Task: estimate the HSE06 on r2SCAN geometries result for an O atom (bonded to 3 Ga; 2.41 Å from the defect) at interstitial H (charge -1; as H on metal; nearest metals Zn at 1.6 Å, Ga at 1.9 Å, Ga at 3.0 Å, Ga at 3.1 Å and Ga at 3.2 Å) in amorphous In-Ga-Zn oxide (In:Ga:Zn = 1:2:1) (remark: such values missed their lab check; a learned potential made the glass; usually not the lowest form at this charge).
Answer: ¹⁷O quadrupolar coupling constant C_Q 5.31 MHz

Task: estimate the LAK on r2SCAN geometries result for an O atom (bonded to 3 Ga; 2.84 Å from the defect) (the higher in coupling of 2 such) at an O vacancy with two H 3.9 and 4.1 Å away (charge 0; as two H on metals; the missing O was bonded to 3 Ga; the metals nearest to the vacant site are Ga at 2.1 Å, Ga at 2.1 Å, Ga at 2.8 Å, Ga at 2.9 Å and Ga at 2.9 Å) in amorphous In-Ga oxide (In:Ga = 1:5) (remark: such values missed their lab check; a learned potential made the glass; includes a lasting rearrangement of the glass).
Answer: ¹⁷O quadrupolar coupling constant C_Q 4.69 MHz

Q: What does LAK on r2SCAN geometries give for an O atom (bonded to 1 In and 2 Zn; 3.93 Å from the defect) at an O vacancy (charge 0; the missing O was bonded to 1 In and 2 Zn; nearest metals Zn at 1.4 Å, Zn at 1.7 Å, In at 1.9 Å, Zn at 3.4 Å and Zn at 3.5 Å) in a-In-Zn-O (cation ratio In:Zn = 1:1) (remark: such values missed their lab check; a learned potential made the glass)?
A: The ¹⁷O quadrupolar coupling constant C_Q is 4.84 MHz.

Task: estimate the r2SCAN result for an O atom (bonded to 1 In and 3 Zn; 3.13 Å from the defect) at an O vacancy with one H 4.2 Å away (charge -1; as H on metal; the missing O was bonded to 1 In and 3 Zn; the metals nearest to the vacant site are Ga at 1.5 Å, In at 1.8 Å, Zn at 2.5 Å, Zn at 2.6 Å and Zn at 3.3 Å) in amorphous In-Ga-Zn oxide (In:Ga:Zn = 1:1:4) (remark: such values missed their lab check; a learned potential made the glass; metals trap two of the electrons, and in HSE06 such forms are almost never as stable as charge +1).
Answer: ¹⁷O quadrupolar coupling constant C_Q 2.65 MHz and quadrupole asymmetry parameter η 0.57

Q: What does LAK on r2SCAN geometries give for an O atom (bonded to 2 In and 2 Ga; 2.64 Å from the defect) at an O vacancy (charge +2; the missing O was bonded to 4 In; nearest metals In at 2.0 Å, In at 2.3 Å, In at 2.3 Å, In at 2.4 Å and Ga at 3.8 Å) in amorphous InGaZnO_x (In/Ga/Zn molar ratio 2/3/1) (remark: such values missed their lab check; a learned potential made the glass; includes a lasting rearrangement of the glass)?
A: The ¹⁷O quadrupolar coupling constant C_Q is 3.27 MHz.

Q: What does r2SCAN give for an O atom (bonded to 3 In; 2.66 Å from the defect) at an O vacancy (charge +2; the missing O was bonded to 4 In; nearest metals In at 2.3 Å, In at 2.4 Å, In at 2.5 Å, In at 2.8 Å and In at 3.0 Å) in a-In-Ga-O (cation ratio In:Ga = 2:1) (remark: such values missed their lab check; a learned potential made the glass)?
A: The ¹⁷O quadrupolar coupling constant C_Q is 5.39 MHz and the quadrupole asymmetry parameter η is 0.44.

Q: What does HSE06 on r2SCAN geometries give for an O atom (bonded to 3 In and 1 Ga; 2.88 Å from the defect) at an O vacancy holding one H (charge +1; as H on metal; the missing O was bonded to 1 In, 1 Ga and 1 Zn; nearest metals Ga at 1.8 Å, In at 2.1 Å, Zn at 2.3 Å, Ga at 3.1 Å and In at 3.7 Å) in amorphous InGaZnO_x (In/Ga/Zn molar ratio 3/2/1) (remark: such values missed their lab check; a learned potential made the glass; the sign means little, as η is near 1)?
A: The ¹⁷O quadrupolar coupling constant C_Q is 1.69 MHz.

Q: What does r2SCAN give for an O atom (bonded to 2 In and 1 Ga; 2.41 Å from the defect) at interstitial H (charge -1; as H on metal; nearest metals Ga at 1.6 Å, In at 2.0 Å, Ga at 2.7 Å, In at 2.7 Å and Ga at 3.3 Å) in amorphous In-Ga oxide (In:Ga = 1:1) (remark: such values missed their lab check; a learned potential made the glass; usually not the lowest form at this charge)?
A: The ¹⁷O quadrupolar coupling constant C_Q is 3.71 MHz and the quadrupole asymmetry parameter η is 0.85.

Task: estimate the HSE06 on r2SCAN geometries result for an O atom (bonded to 2 In, 1 Ga and 1 Zn; 2.52 Å from the defect) at an O vacancy holding one H (charge -1; as H on metal; the missing O was bonded to 1 In, 2 Ga and 1 Zn; nearest metals Ga at 1.5 Å, Zn at 1.7 Å, In at 2.4 Å, Ga at 2.5 Å and Ga at 2.9 Å) in amorphous-phase InGaZnO4 (remark: such values missed their lab check; a learned potential made the glass; it may ionize in a larger cell; metals trap two of the electrons, and in HSE06 such forms are almost never as stable as charge +1; the sign means little, as η is near 1).
Answer: ¹⁷O quadrupolar coupling constant C_Q -4.11 MHz

Q: What does HSE06 on r2SCAN geometries give for an O atom (bonded to 1 In and 2 Ga; 2.94 Å from the defect) at interstitial H (charge -1; as H on metal; nearest metals In at 1.8 Å, In at 1.9 Å, Ga at 2.6 Å, Ga at 3.0 Å and Ga at 3.1 Å) in a-In-Ga-O (cation ratio In:Ga = 1:2) (remark: such values missed their lab check; a learned potential made the glass; usually not the lowest form at this charge; includes a lasting rearrangement of the glass)?
A: The ¹⁷O quadrupolar coupling constant C_Q is 5.71 MHz.

Q: What does r2SCAN give for an O atom (bonded to 2 Ga and 1 Zn; 2.88 Å from the defect) at an O vacancy holding one H (charge +1; as H on metal; the missing O was bonded to 2 Ga and 1 Zn; nearest metals Zn at 1.9 Å, Ga at 2.0 Å, Ga at 3.1 Å, Zn at 3.3 Å and Zn at 3.5 Å) in a-Ga-Zn-O (cation ratio Ga:Zn = 1:1) (remark: such values missed their lab check; a learned potential made the glass; the sign means little, as η is near 1)?
A: The ¹⁷O quadrupolar coupling constant C_Q is -3.26 MHz and the quadrupole asymmetry parameter η is 0.98.

Task: estimate the r2SCAN result for an O atom (bonded to 2 In and 1 Zn; 3.72 Å from the defect) at interstitial H (charge -1; as a hydroxyl; nearest metals Zn at 2.5 Å, Zn at 2.6 Å, Zn at 2.6 Å, In at 2.7 Å and In at 2.8 Å) in a-In-Zn-O (cation ratio In:Zn = 2:1) (remark: such values missed their lab check; a learned potential made the glass; it may ionize in a larger cell; metals trap two of the electrons, and in HSE06 such forms are almost never as stable as charge +1).
Answer: ¹⁷O quadrupolar coupling constant C_Q 4.98 MHz and quadrupole asymmetry parameter η 0.51